Calculated properties

r2SCAN+rVV10 gives initially bare anatase TiO2(101), after replacing 1.7 O per nm² by S (1.16 nm² cell) a mean Bader charge (added S bonded to 2 Ti) of -0.85 e and a mean S-Ti bond length (added S bonded to 2 Ti) of 2.307 Å.

r2SCAN predicts that interstitial bromine (Brᵢ) diffusion in cubic Rh in No. 225 (remark: not checked against measurements; the small cell strains the interstitial, raising its energy; the small cell strains the saddle, raising its energy) has a migration barrier for diffusion in three dimensions (without zero-point energy) of 1.28 eV and a migration barrier for diffusion in three dimensions (with zero-point energy) of 1.27 eV.

r2SCAN+rVV10//rev-vdW-DF2 predicts that *AlH₃F → *AlH₂F + *H on Al₃Ti(110) (Al-terminated) (remark: the same calculation in rev-vdW-DF2 missed its lab check) has an activation barrier from the adsorbed reactant of 0.02 eV.

HSE06 on r2SCAN+rVV10 geometries predicts that Mg/Ta co-doped rocksalt AlN with 16.7% Mg and 8.33% Ta on the cation sites (fully relaxed, single Al₃₆Mg₈Ta₄N₄₈ SQS) (remark: this method missed its lab check) has a calculated band gap (counting any defect levels) of 2.2 eV.